DFT results

Calculations on a C atom (in a molecule with no bond to the surface; bonded to 2 H, C and Ga; one of 3 alike) of intact adsorbed GaEt3 on amorphous SiO2 with 4.1 Si-CH3 per nm² (coverage 0.69 per nm²) with r2SCAN ΔSCF on r2SCAN+rVV10 geometries (remark: its lab check passed, but had no case like this; one small patch, and a learned potential made the glass) yield an E_B(C 1s) (adsorbate-free surface E_vac = 0, calibrated to one experimental line) of 288.12 eV. With transition-state theory on rev-vdW-DF2//r2SCAN+rVV10, we obtain for the reaction [C2H3O2]* + Hf(NMe2)4 → NMe2* + [C2H3O2]Hf(NMe2)3* (Hf(NMe2)4 = tetrakis(dimethylamido)hafnium) at a full inhibitor layer of acetic acid (bound by AcOH + OH* → C2H3O2* + H2O; 4.1 per nm²) on amorphous TiO2 with 4.1 OH per nm² (1.46 nm² cell, gas at 10 Pa) (remark: not checked against measurements; a higher saddle may lie on the way; an unconfirmed saddle; in the adsorbed product the ligand only bridges to the surface; one patch of a glass that a learned potential made; with estimated vibrations) a log10 of the backward rate constant (s⁻¹) at 250 °C of 9.5. Calculations on wurtzite-type AlN with zinc substituted on 25% and zirconium on 25% of the cation sites (stress-free, one quasi-random Al24Zn12Zr12N48 cell) with r2SCAN+rVV10 yield an effective number of nearest neighbors of N of 3.8 and a d_mean(N), bond length of 1.966 angstrom. With a collision-limit estimate on CCSD(T)//PBE0-D3(BJ) with Lindemann falloff, we obtain for the gas-phase reaction NiF2 → NiF + F (remark: not checked against measurements; the program warned about an electronic state; a large T1 diagnostic) a log10 of the upper-bound first-order rate constant (s⁻¹) at 300 °C under 100 Pa of N2 of -34.2. With RPBE//rev-vdW-DF2, we obtain for the reaction cyclo[C(CC)CCCHCHCH]* → cyclo[C(C)CCCHCHCH]* + C* on Ru(10-15) (remark: not checked against measurements) a reaction energy relative to isolated adsorbed species, without coadsorbate interactions of -0.08 eV. With r2SCAN+rVV10//rev-vdW-DF2, we obtain for the reaction SiOCH(CH3)2* → CH3CH(CH3)O* + Si* on Si-terminated C49-TiSi2(021) (axes a < c < b) (remark: not checked against measurements) a reaction energy relative to isolated adsorbed species, without coadsorbate interactions of -0.29 eV. With ωB97M-V//PBE0-D3(BJ), we obtain for the gas-phase reaction PdCp(allyl) + H2O → PdCp(OH) + propene (remark: not checked against measurements; unsure, as CCSD(T) disagrees; a ground state's spin is unsure) a molar enthalpy of reaction, Δ_rH_m, at 298 K of 155.1 kJ/mol, a reaction Gibbs free energy at 298 K and 1 bar of 138 kJ/mol, a reaction Gibbs free energy at 500 K and 1 bar of 126 kJ/mol and a reaction Gibbs free energy at 700 K and 1 bar of 115 kJ/mol. Calculations on wurtzite Al0.67Sc0.33N with Mg on 18.8% of the cation sites and compensating vacancies on 6.25% of the N sites (stress-free, one quasi-random Al23Sc16Mg9N45 cell) with HSE06 yield a v_L along c at constant D of 7.71 km/s. Calculations on polar orthorhombic (Pca21) Hf0.5Zr0.5O2 with Ce on 6.25% of the cation sites ((001) film at +2% biaxial strain, one quasi-random Hf15Zr15Ce2O64 cell) with r2SCAN+rVV10 (remark: not checked against measurements) yield a unit-cell dimension a of 5.376 angstrom, a unit-cell edge b of 5.168 angstrom and a cell length c of 5.032 angstrom. With HISS, we obtain for an O vacancy with added H near the interface of amorphous Al2O3 on β-Ga2O3(-201) (1.1 Å into the amorphous Al2O3 from interface 1) (remark: one site in one model; shallow levels aren't counted; the passivant doesn't stay bonded at the defect; a nearby site is lower; a lower state of another sort isn't counted) a stable charge with the Fermi level at the VBM of β-Ga2O3 of 3 e and a stable charge with the Fermi level at the CBM of β-Ga2O3 of 1 e. Calculations on the reaction MoCl5 → MoCl4* + Cl* at a full inhibitor layer of acetic acid (bound by AcOH + OH* → C2H3O2* + H2O; 3.8 per nm²), less one molecule per cell, on model Ru native oxide: disordered RuO2 overlayer on Ru(0001), 3.8 OH per nm² (1.57 nm² cell, gas at 10 Pa) with transition-state theory on optB88-vdW//r2SCAN+rVV10 (remark: not checked against measurements; its electronic state is in doubt; one patch of a glass that a learned potential made; the product can fall back, so it assumes a further step that takes 1 s; the reference layer relaxed to a lower form; with estimated vibrations) yield a log10 of the net rate per site in s⁻¹ at 250 °C, for this reaction in the absence of competing ones of 0.3, a log10 of the net rate per site in s⁻¹ at 400 °C, for this reaction in the absence of competing ones of -1.2 and a log10 of the net rate per site in s⁻¹ at 550 °C, for this reaction in the absence of competing ones of -3.6. With r2SCAN, we obtain for an O atom (neighbours Zn at 1.90 Å (which has 4 O), In at 2.05 Å (4 O), In at 2.10 Å (5 O); 2.63 Å from the defect) at interstitial H (charge 0; as H on metal; nearest metals In at 1.8 Å, Ga at 3.0 Å, Ga at 3.6 Å, Zn at 3.6 Å and Zn at 4.3 Å) in amorphous InGaZnO4 of low density (4.75 g/cm³) (remark: a learned potential made the glass; the structure isn't a minimum in HSE06; this form is never the stable one in HSE06) an A_iso(¹⁷O) of -29.2 MHz, a principal value of A(¹⁷O) with the smallest magnitude of -0.6 MHz, an intermediate-magnitude ¹⁷O A-tensor principal component of -1.5 MHz and a ¹⁷O hyperfine coupling A_zz (largest-magnitude principal value) of -85.6 MHz. With ωB97M-V/C-PCM//B3LYP-D4, we obtain for the aqueous reaction H3PO4 + Zn(OH)(OZn(OH)(H2O)2)(H2O)2 → Zn(OH)(OP(O)(OH)2)(H2O)2 + Zn(OH)2(H2O)2 (undissociated molecules at 1 mol/L in pure water, no explicit solvent) (remark: checked against only a few measurements) a Gibbs free energy of reaction at 25 °C of 18.3 kJ/mol. With RPBE//rev-vdW-DF2, we obtain for H2* + Cl* → HCl* + H* over Mo(110) at an Cl precoverage of 8.9 per nm² (1.12 nm² cell) (remark: not checked against measurements; the layer rearranges into a higher form than its reference, and a lower one may exist) a reaction energy relative to isolated adsorbed species, without coadsorbate interactions of -0.24 eV. With RPBE//rev-vdW-DF2, we obtain for the reaction of gaseous Mo(CO)6 with 2 SiH3CH3(g) to give solid MoSi2, 6 CO(g), 2 H2(g) and 2 CH4(g) (remark: this method missed its lab check, putting depositions too far uphill) a ΔE_rxn (electronic) of 2.50 eV, a reaction Gibbs energy at 200 °C with all gaseous species at partial pressures of 1 bar of -2.05 eV, a reaction Gibbs energy at 300 °C with all gaseous species at partial pressures of 1 bar of -2.94 eV and a reaction Gibbs energy at 400 °C with all gaseous species at partial pressures of 1 bar of -3.81 eV. With ωB97M-V//ωB97X-D3(BJ), we obtain for the formation of MoF5 and HF from MoF6 and a free H atom via gas-phase abstraction (remark: this method missed its lab check on transition metals' reaction enthalpies) a H(products) − H(reactants) at 298 K of -217.0 kJ/mol, a Gibbs free energy of reaction at 100 °C and 1 bar of -243.9 kJ/mol, a Gibbs free energy of reaction at 200 °C and 1 bar of -250.5 kJ/mol, a Gibbs free energy of reaction at 300 °C and 1 bar of -256.9 kJ/mol and a Gibbs free energy of reaction at 400 °C and 1 bar of -262.9 kJ/mol.